Computed values

Task: estimate the r2SCAN+U result for Cu2MgHfO4 [Pnnm].
Answer: density 6.53 g cm⁻³ and E_compound − E_competing phases 46 meV/atom

Task: estimate the r²SCAN result for rock-salt germanium arsenide.
Answer: density 6.31 g cm⁻³, E_compound − E_competing phases 215 meV/atom, cohesive energy per atom 3.22 eV/atom and N(EF) 0.30 per eV per atom
In experiments on GeAs (tetragonal high-pressure phase (distorted NaCl), quenched, I4mm), the density is 6.1 g/cm³ (X-ray density).

Task: estimate the r²SCAN result for Li5Sc2Ti6C3 [R-3m].
Answer: density 2.73 g cm⁻³, E_compound − E_competing phases 45 meV/atom, cohesive energy per atom 4.55 eV/atom and N(EF) 0.56 per eV per atom

Q: What does r²SCAN give for TlYTe4 [I4/mcm]?
A: The density is 6.54 g cm⁻³, the E_compound − E_competing phases is 21 meV/atom and the cohesive energy per atom is 3.37 eV/atom.

Task: estimate the r2SCAN+rVV10 result for InSb3O6 [Pbca].
Answer: density 6.00 g cm⁻³, E_compound − E_competing phases 39 meV/atom and cohesive energy per atom 4.34 eV/atom

Task: estimate the r²SCAN result for BiInSe2 [R-3m].
Answer: density 6.96 g cm⁻³, E_compound − E_competing phases 107 meV/atom, cohesive energy per atom 2.86 eV/atom and N(EF) 0.01 per eV per atom

Q: What does r2SCAN+rVV10 give for SiP4SeCl2 [P21/c]?
A: The density is 2.40 g cm⁻³, the E_compound − E_competing phases is 44 meV/atom and the cohesive energy per atom is 3.56 eV/atom.

Task: estimate the r2SCAN+rVV10 result for LiSi3As3 [Pbam].
Answer: density 3.31 g cm⁻³, E_compound − E_competing phases 17 meV/atom and cohesive energy per atom 3.85 eV/atom

Q: What does r²SCAN give for K2BiVO6 [P212121]?
A: The density is 4.26 g cm⁻³, the E_compound − E_competing phases is 42 meV/atom and the cohesive energy per atom is 4.46 eV/atom.

Task: estimate the r²SCAN result for MgNb2B6 [P6/mmm].
Answer: density 5.53 g cm⁻³, cohesive energy per atom 6.38 eV/atom and N(EF) 0.164 per eV per atom

Task: estimate the r²SCAN result for Sc6HfTa2C6N3 [P-3m1].
Answer: density 7.23 g cm⁻³, E_compound − E_competing phases 34 meV/atom, cohesive energy per atom 7.16 eV/atom and N(EF) 0.13 per eV per atom

Q: What does r2SCAN+rVV10 give for ordered In0.25Ga0.75S [Cmce]?
A: The density is 4.12 g cm⁻³, the E_compound − E_competing phases is 20 meV/atom and the cohesive energy per atom is 3.74 eV/atom.

Q: What does r2SCAN+rVV10 give for BiTe [R3m]?
A: The density is 8.10 g cm⁻³, the E_compound − E_competing phases is 51 meV/atom, the cohesive energy per atom is 2.70 eV/atom and the N(EF) is 0.44 per eV per atom.
Measurements on BiTe (tsumoite, P-3m1) find a density of 8.23 g/cm³ (calculated from X-ray cell).

Task: estimate the r²SCAN result for YSbSe3 [Pnma].
Answer: density 5.55 g cm⁻³, E_compound − E_competing phases 69 meV/atom and cohesive energy per atom 4.02 eV/atom

Task: estimate the r²SCAN result for zirconium tungstate [P-3m1].
Answer: density 5.29 g cm⁻³, E_compound − E_competing phases 52 meV/atom and cohesive energy per atom 6.68 eV/atom
Measurements on ZrW2O8 (P213) find a density of 5.072 g/cm³.

Task: estimate the r²SCAN result for LuPtSn [P-62m].
Answer: density 13.01 g cm⁻³, E_compound − E_competing phases -137 meV/atom, cohesive energy per atom 5.55 eV/atom and N(EF) 0.29 per eV per atom

Q: What does r²SCAN give for TcSi [P-6m2]?
A: The density is 7.49 g cm⁻³, the E_compound − E_competing phases is 24 meV/atom, the cohesive energy per atom is 5.96 eV/atom and the N(EF) is 0.28 per eV per atom.
Experimentally, TcSi (P213) has a density of 7.848 g/cm³ (X-ray).

Q: What does r²SCAN give for Bi4CuSnIr7Te3Se8 [R3]?
A: The density is 11.10 g cm⁻³, the E_compound − E_competing phases is 28 meV/atom and the cohesive energy per atom is 4.22 eV/atom.

Task: estimate the rev-vdW-DF2 result for (P2Cl2)(AsCl3)4 [P-1].
Answer: density 2.33 g cm⁻³ and E_compound − E_competing phases 76 meV/atom

Task: estimate the r²SCAN result for ScOsGe [P-62m].
Answer: density 10.61 g cm⁻³, E_compound − E_competing phases -60 meV/atom, cohesive energy per atom 6.04 eV/atom and N(EF) 0.25 per eV per atom

Task: estimate the r²SCAN result for Mg2SiO4 [Fd-3m].
Answer: density 3.57 g cm⁻³, E_compound − E_competing phases 55 meV/atom and cohesive energy per atom 5.80 eV/atom
Measurements on it find a density of 3.549 g/cm³ (γ, 298 K).

Task: estimate the r²SCAN result for Sr5CaPb2O8 [I-42m].
Answer: density 6.23 g cm⁻³, E_compound − E_competing phases 36 meV/atom and cohesive energy per atom 4.99 eV/atom

Task: estimate the r²SCAN result for Mn5Ga2Al [I4/mmm].
Answer: density 6.52 g cm⁻³, E_compound − E_competing phases 29 meV/atom, cohesive energy per atom 3.38 eV/atom and N(EF) 0.49 per eV per atom

Q: What does r²SCAN give for Y2Ti3O9 [P212121]?
A: The density is 4.71 g cm⁻³ and the E_compound − E_competing phases is 47 meV/atom.